Computed values

BiScS<sub>3</sub> (No. 70) by r2SCAN+rVV10 → calculated smallest direct band-gap energy E<sub>g</sub>,dir 2.04 eV
Cs2LiY3Se6 (P321) by HSE06 → calculated smallest direct band-gap energy E<sub>g</sub>,dir 3.20 eV
In<sub>2</sub>P<sub>3</sub>N<sub>7</sub> (No. 113) by HSE06 → calculated smallest direct band-gap energy E<sub>g</sub>,dir 3.43 eV, calculated band gap including spin-orbit coupling 2.92 eV
Y3RuO7 (C2221) by HSE06 → calculated smallest direct band-gap energy E<sub>g</sub>,dir 2.45 eV